PBEsol predicts that hexagonal Nb4GaC2P (space group P-6m2, #187) (under an applied pressure of 3 GPa) has a reflectance at 589 nm of 50.47 %, an index of refraction n for 589 nm light of 3.905, an optical extinction coefficient at a wavelength of 589 nm of 2.734, an index of refraction n for 193 nm light of 2.240 and an optical extinction coefficient at a wavelength of 193 nm of 2.494.
PBEsol gives tetragonal YAu4Mg2 (space group I4/mmm, #139) a reflectance at 589 nm of 58.29 %, an index of refraction n for 589 nm light of 2.796, an optical extinction coefficient at a wavelength of 589 nm of 3.522, an index of refraction n for 193 nm light of 0.994 and an optical extinction coefficient at a wavelength of 193 nm of 1.802.
LAK gives WAu5 (space group P-62m) (+2.4% biaxial strain in the (0001) plane) a reflectance at 589 nm of 46.10 %, an index of refraction n for 589 nm light of 3.681, an optical extinction coefficient at a wavelength of 589 nm of 2.325, an index of refraction n for 193 nm light of 1.270 and an optical extinction coefficient at a wavelength of 193 nm of 2.071.
PBEsol predicts that orthorhombic TiNbAl6 (space group Cmme, #67) has a reflectance at 589 nm of 51.18 %, an index of refraction n for 589 nm light of 4.571, an optical extinction coefficient at a wavelength of 589 nm of 2.533, an index of refraction n for 193 nm light of 0.854 and an optical extinction coefficient at a wavelength of 193 nm of 3.150.